Calculated properties

Calculations on a (10-11) thin film of IrPd2Sn4 (about 11 Å thick (on the ordered crystal's own axes), with Ga for the outermost Sn) with r²SCAN yield a density of states within about 0.2 eV of the Fermi level of 0.360 states/eV per atom.

Calculations on the orthorhombic Rh5CuAl6 (001) surface [Immm, no. 71] (19.1 Å film) with r2SCAN+rVV10+SOC yield a density of states within about 0.2 eV of the Fermi level of 0.323 states/eV per atom.

Calculations on the tetragonal ordered YTe0.5Se0.5 (110) surface [P4mm, no. 99] (11.6 Å film) with r²SCAN yield a density of states within about 0.2 eV of the Fermi level of 0.551 states/eV per atom.

Calculations on tetragonal ScHfAg4 [P4/mmm, no. 123] with LDA (VWN) yield a density of states within about 0.2 eV of the Fermi level of 0.473 states/eV per atom.

With HISS, we obtain for a (10-10) film of RhPdAs (about 11 Å thick (on the ordered crystal's own axes)) a density of states within about 0.2 eV of the Fermi level of 0.222 states/eV per atom.

Calculations on the orthorhombic HfNiSi3 (010) surface [Cmmm, no. 65] (10.1 Å film) with LDA yield a density of states within about 0.2 eV of the Fermi level of 0.505 states/eV per atom.

With HSE06, we obtain for monoclinic CoTi2Se4 [C2/m, no. 12] a density of states within about 0.2 eV of the Fermi level of 0.232 states/eV per atom, a spin polarisation near the Fermi level of -54.83 % and a largest spin moment on one atom of 1.971 μB.

With BLYP, we obtain for the tetragonal RhGa4 (001) surface [P-421c, no. 114] (9.7 Å film) (remark: doubtful) a density of states within about 0.2 eV of the Fermi level of 0.290 states/eV per atom.

With PBEsol, we obtain for the cubic Ba2Au (110) surface [Fd-3m, no. 227] (11.6 Å film) a density of states within about 0.2 eV of the Fermi level of 0.748 states/eV per atom.

Calculations on the orthorhombic PtAuGa2 (110) surface [Pmc21, no. 26] (9.3 Å film) with r²SCAN yield a density of states within about 0.2 eV of the Fermi level of 0.285 states/eV per atom.

Calculations on the orthorhombic Zr6Zn5In (001) surface [Immm, no. 71] (19.6 Å film) with HSE06 yield a density of states within about 0.2 eV of the Fermi level of 0.567 states/eV per atom.

With r²SCAN, we obtain for the (100) surface of AgSn5Sb4 [I4/mmm] (9.0 Å film) a density of states within about 0.2 eV of the Fermi level of 0.528 states/eV per atom.

Calculations on the tetragonal Rh2ZnGe (110) surface [P4/mmm, no. 123] (8.5 Å film) with LDA (remark: doubtful) yield a density of states within about 0.2 eV of the Fermi level of 0.444 states/eV per atom.

Calculations on tetragonal SrAu2ZnGa [I-4m2, no. 119] with PBEsol yield a density of states within about 0.2 eV of the Fermi level of 0.463 states/eV per atom, a shear modulus (Hill average) of 16.06 GPa, a Young's modulus (Hill average) of 45.04 GPa, an elastic constant C11 of 90.41 GPa, an elastic constant C12 of 62.52 GPa and an elastic constant C13 of 73.67 GPa.

With PBEsol, we obtain for tetragonal CrRh4 [I4/m, no. 87] a density of states within about 0.2 eV of the Fermi level of 1.133 states/eV per atom, a spin polarisation near the Fermi level of 11.44 %, a shear modulus (Hill average) of 160.0 GPa, a Young's modulus (Hill average) of 398.1 GPa, an elastic constant C11 of 451.5 GPa and an elastic constant C12 of 145.2 GPa.

With PBEsol, we obtain for a (001) thin film of TiPt4 (about 14 Å thick (on the ordered crystal's own axes)) a density of states within about 0.2 eV of the Fermi level of 0.892 states/eV per atom.

With HSE06, we obtain for the orthorhombic La3PSe2 (001) surface [Immm, no. 71] (12.8 Å film) a density of states within about 0.2 eV of the Fermi level of 0.389 states/eV per atom.

Calculations on the tetragonal Ir4CuAl5 (110) surface [P4/mmm, no. 123] (8.4 Å film) with r²SCAN yield a density of states within about 0.2 eV of the Fermi level of 0.378 states/eV per atom.

Calculations on the monoclinic TiNb2C2 (110) surface [C2/c, no. 15] (13.3 Å film) with r²SCAN yield a density of states within about 0.2 eV of the Fermi level of 0.494 states/eV per atom.

With LDA (VWN), we obtain for orthorhombic Ba2PdO3 [Immm, no. 71] a density of states within about 0.2 eV of the Fermi level of 0.177 states/eV per atom.

Calculations on the tetragonal HfCuGe2 (101) surface [P4/nmm, no. 129] (6.9 Å film) with MS-B86bl yield a density of states within about 0.2 eV of the Fermi level of 0.601 states/eV per atom.

Calculations on orthorhombic YbCeSe3 [Cmcm, no. 63] with MS0 yield a density of states within about 0.2 eV of the Fermi level of 1.754 states/eV per atom.

With PBEsol, we obtain for the (110) surface of Ti3Mo2Pt [P4/mmm] (4.4 Å film) a density of states within about 0.2 eV of the Fermi level of 1.511 states/eV per atom.

Calculations on the tetragonal Ag4SnSe5 (001) surface [I4/m, no. 87] (10.9 Å film) with PBEsol yield a density of states within about 0.2 eV of the Fermi level of 0.477 states/eV per atom.